DFT results

- the second intermediate in the aqueous cleavage of the Si-As bond of SiF3-AsH2 (a cluster model of arsenic-doped silicon) by OH⁻, 3 further explicit waters, etchant at 1 mol/L, associative path; at this point: with the bond broken and a new group on the center: B3LYP-D4/C-PCM r(Si–As_leaving) 4.119 Å, new-bond length d(Si–O) 1.578 Å, angle between the newly bound group and the leaving group at the reaction center 84 deg
- gaseous Nb(SiMe3)F4⁺, doublet, rearranged, cation of: tetrafluoro(trimethylsilyl)niobium: ωB97X-D3(BJ) ZPE correction 3.301 eV
- gas-phase oxidative addition Mo(CH2CHCH2)Cp(CO) + CH4 → MoH(CH2CHCH2)(CH3)Cp(CO): PBE0-D3(BJ)//ωB97X-D3(BJ) (remark: the same calculation in ωB97M-V missed its lab check on transition metals' reaction enthalpies; the path may end in a higher isomer of the product) H(products) − H(reactants) at 298 K -6.1 kJ mol⁻¹
- clean monoclinic HfO2(-111) surface, band of the Hf-O stretch of O bonded to Hf and Mo (mixed with the Mo-O stretch of O bonded to three Hf and Mo; Hf-O stretch of O bonded to two Hf and Mo; one mode per cell) at the reacting site after the step MoO2Cl2 → MoO2Cl* + Cl*, 1.3 nm² cell: r²SCAN+rVV10 (remark: the product may have lower forms) average bond length for the stretching mode 2.285 Å, Cartesian force constant of the bonded pair projected onto the bond axis 0.4 eV/Å², proportion of the band due to the named motion 25 %
- cubic diamond (carbon), substitutional Ga, charge +1, spin 1, about C3v symmetry, nucleus: Ga with 4 C at 1.76 to 1.82 Å, part of the defect, 1.82 Å from the atom with the most spin: DD-PBE0 on HSE06 geometries (remark: probably depends on the cell's size; the isotropic part lacks core polarization) ⁶⁹Ga isotropic hyperfine coupling -125 MHz, dipolar hyperfine coupling T(⁶⁹Ga) (A∥ = A_iso + 2T) -33.3 MHz
- HfSiO4 in I41/amd, K on Hf's site: DD-RSH-CAM E_ZPL (electron capture, initial charge -2) 6.17 eV, reorganization energy for electron capture by the q = -2 defect 1.60 eV, mean energy of the phonons coupled to electron capture by a center of charge -2 84 meV, Huang–Rhys factor S (lower bound, electron capture, q = -2) 19.0, classical barrier height Eb for radiationless electron capture at defect charge -2 3.28 eV, luminescence band maximum for radiative capture of an electron by the defect with charge -2 4.58 eV
- Ru on the Rh site at the coincidence interface between RhAl(110) and O-terminated α-quartz SiO2(0001), one solute atom per 1.25 nm², matched at 10:6 surface cells, rotated by 0°, SiO2 strained by 0.9% and -1.1%: DFT-r2SCAN (remark: not checked against measurements; an idealized interface, with no sites tried inside the SiO2; the partner has distorted) solute segregation energy to the energetically preferred site from a substitutional site in bulk RhAl (negative if bound) 0.29 eV
- corundum (alumina), O-Hf pair (O_i–Hf_Al), charge +2, spin 1/2, about C1 symmetry, nucleus: Al with 6 O at 1.75 to 1.93 Å, 1.78 Å from the atom with the most spin: DD-PBE0 on HSE06 geometries (remark: the isotropic part lacks core polarization) isotropic component of the aluminum-27 hyperfine interaction -26.4 MHz, ²⁷Al anisotropic hyperfine constant b (A∥ = a + 2b) 1.03 MHz
- Ga-Zn-O in the amorphous phase (Ga:Zn at. ratio 1:2), O atom (neighbours Ga at 1.86 Å (which has 4 O), Zn at 1.88 Å (4 O), Zn at 2.00 Å (4 O)), defect-free, quenched sample 2, 1 eV broadening, energy scale calibrated to ZnO's measured peak: LAK with a full core hole on r²SCAN geometries (remark: not checked against measurements; a learned potential made the glass) peak absorption cross section at the oxygen K edge (1st peak out of 2) 1.04 Mb, σ_peak (O K-edge, 2nd of 2 peaks) 0.42 Mb
- cation-anion co-doped m-ZrO2 (P21/c), Y on 3.12% of cation sites, Cl on 1.56% of anion sites, stress-free, one quasi-random Zr31YO63Cl cell: DFT-r2SCAN (remark: not checked against measurements) smallest pseudocubic lattice constant 5.170 Å, bpc (apc ≤ bpc ≤ cpc) 5.268 Å, long-axis lattice parameter of the pseudocubic cell 5.310 Å
- 3C-silicon carbide, W dopant on a Si site, 3C polytype, charge +1, spin 1/2, about D2d symmetry, nucleus: Si with 4 C at 1.88 to 1.89 Å, 4.36 Å from the atom with the most spin, mean of 4 alike: DFT-HSE06 (remark: the isotropic part lacks core polarization) eigenvalue of A(²⁹Si) closest to zero -1.15 MHz, intermediate-magnitude principal value of the ²⁹Si hyperfine tensor -1.18 MHz, largest-magnitude principal value of the ²⁹Si hyperfine tensor -1.76 MHz
- beta-gallium oxide in C2/m, vacancy-Be pair (V_O–Be_Ga), on the Ga site with 4 O neighbours at a mean 1.84 Å and the O site with 3 Ga neighbours at a mean 1.91 Å, net spin 1 μB at charge 0 and 0 μB at charge -1, in a metastable form at charge -1: DFT-HSE06 (remark: one charge is never the lowest (negative U); such barriers missed their lab check, and real ones can be far lower) electron capture barrier Eb (classical, CCD, initial charge state q = 0) 0.22 eV
- the reactant complex of the gas-phase protolysis Co(tmeda)Cl2 + (CH3)2NNH2 → Co(CH3N(CH3)NH)(tmeda)Cl + HCl, quartet; tmeda: tetramethylethylenediamine: PW6B95-D3(BJ)//ωB97X-D3(BJ) (remark: not checked against measurements) enthalpy at 298 K with respect to the infinitely separated reactants -65.9 kJ mol⁻¹
- bare Pt(111), Ru atom (bonded to 4 O) of intact adsorbed RuO4, coverage 0.94 per nm²: PBEsol ΔSCF on r²SCAN+rVV10 geometries (remark: its lab check passed, but had no case like this; its calibration, in a metal, may not carry over; less sure for a transition metal in a compound) BE(Ru 3d5/2) relative to the Fermi edge with single-line experimental calibration 282.61 eV
- the aqueous cleavage of the Si-Ge bond of Si(GeH3)3-GeH3 (a cluster model of SiGe) by water (helped by H3PO4), 3 further explicit waters, etchant at 1 mol/L, direct path with no adduct: ωB97M-V/SMD//B3LYP-D4 (remark: this method missed its lab check; the change with temperature is unreliable; rough, as its top isn't a saddle; ωB97M-V's barriers for Ge and SiGe are far above those from measured etch rates) largest free energy barrier at 80 °C measured from the reactants or any preceding minimum 150.1 kJ mol⁻¹, per-bond log10 TST rate (rate in s⁻¹) for 1 M etchant at T = 80 °C -9.3, largest free energy barrier at 160 °C measured from the reactants or any preceding minimum 165.9 kJ mol⁻¹, per-bond log10 TST rate (rate in s⁻¹) for 1 M etchant at T = 160 °C -7.1
- initially bare monoclinic WO3 (001) surface after exchanging 5.5 O nm⁻² for 2 Cl apiece, 1.08 nm² cell: RPBE//r²SCAN+rVV10 (remark: a rebuilt layer, which a real surface needn't reach) shift of the vacuum level from the unmodified surface, relative to the potential deep in the slab 0.22 eV